With r²SCAN, we obtain for KBaHfNbO6 (F-43m) a compression modulus of 181 GPa.

Calculations on the (111) LiCoC4O4 surface (P-43m) (spin-paired calculation) with r²SCAN yield a specific surface energy of 0.21 J/m^2.

With HSE06, with the vacuum from r2SCAN, we obtain for the (001) Ba2SrTa2O5N2 surface (I4/mmm) an IP (HSE06, most stable facet) of 3.27 eV and an E_vac − EC (HSE06) of 1.02 eV.

With r2SCAN+rVV10, we obtain for Ag15In8Ga8MoTe16Se16 (P2) a heat of formation of -0.36 eV per atom.

Calculations on BaSc8Sn2Te8 (P2/m) with r²SCAN yield a compression modulus of 47 GPa.

Calculations on KAlSi2P4 (I-4m2) with r²SCAN yield a magnetic moment per atom of 0.00 μB per atom.

With r²SCAN, we obtain for Hf2N2Te (P-3m1) (elements: metals) a ΔE for the lowest-energy site swap of two unlike atoms of 8.03 eV.

With r2SCAN+rVV10, we obtain for Cu3TaPdTe4 (P-43m) a magnetic moment per atom of 0.00 μB per atom.

Calculations on Na2CdGeS4 (I-4) with HSE06 yield a calculated minimum direct energy gap of 3.41 eV and a calculated SOC-corrected band gap of 3.41 eV.

Calculations on Rh3GaSb (P3m1) with r²SCAN yield a magnetic moment per atom of 0.00 μB per atom.

Calculations on LaAu5 (P6/mmm) with r²SCAN yield a magnetic moment per atom of 0.00 μB per atom.

Calculations on ordered Mg0.5Cd0.5BeTe2 (Pc) with a search for surface states (r2SCAN) (remark: may differ on a face or cut of like energy) yield a calculated combined extension of occupied and unoccupied surface states into the gap of 0.17 eV, a calculated band gap narrowing due to occupied surface states of 0.00 eV and a calculated extent of unoccupied surface states into the band gap of 0.17 eV.